At the rev-vdW-DF2 level, Ti(CH3CH(CH2)CH3)(CH3)Cl2 adsorbed on Al-terminated γ-TiAl(110) shows a longest Ti–Cl bond in the adsorbed species of 2.50 Å.